We ran transition-state theory on PBE0-D3(BJ) on the gas-phase reaction HfCl4 + H2S → HfCl3(SH) + HCl (remark: not checked against measurements; the saddle lies below the separated products; the barrier from the reactants' complex may be much higher) and found that its log10(k′/s⁻¹), with k′ the pseudo-first-order rate constant at 100 Pa co-reactant and 200 °C is -2.8, its log10(k′/s⁻¹), with k′ the pseudo-first-order rate constant at 100 Pa co-reactant and 300 °C is -1.7 and its log10(k′/s⁻¹), with k′ the pseudo-first-order rate constant at 100 Pa co-reactant and 400 °C is -0.9.